Computed values

formula  functional  r(B-C) between the central atom and the ligand [Å]  r(B-Cl) between the central atom and the ligand [Å]  IAO net atomic charge on the central boron atom [e]  atoms-in-molecules (AIM) charge of the central B atom [e]
gaseous B(iPr)Cl2  PBE0-D3(BJ)  1.562  1.753  0.23  2.01